Computed values

OH-terminated α-cristobalite SiO2(101) bearing 4.9 single Si–OH groups per square nanometer, O atom (in C6H15O6Si; bonded to H and O; accepting an H bond from O, donating an H bond to O) of the adsorbed product of the step O-Si(OEt)3* + O3 → O-Si(OEt)2(OCHMe-OOOH)* (earlier: Si(OEt)4 binds at O-H and loses OEt as EtOH), adsorbed at a surface density of 0.61 × 10¹⁴ per cm²
functional: r2SCAN ΔSCF on r2SCAN+rVV10 geometries
remark: not checked against measurements; the product may have lower forms
initial-state (IS) contribution to the O 1s core-electron binding energy (CEBE) shift from O bound to another O atom in gaseous O3: -0.34 eV

bare m-HfO2(-111) surface, N atom (bonded to 2 C and Sn; one of 2 alike) of intact adsorbed Sn(NMe2)4, adsorbed at a surface density of 0.76 × 10¹⁴ per cm²
functional: PBEsol ΔSCF on r2SCAN+rVV10 geometries
remark: not checked against measurements
N 1s core-electron binding energy shift (ΔCEBE) relative to N attached to 2 C and one Sn in gaseous Sn(N(CH3)2)4: -0.93 eV